## iodine monofluoride [P2<sub>1</sub>/c, monoclinic]
rVV10 results
mean distance from the F site to its first shell of neighbours: 2.244 Å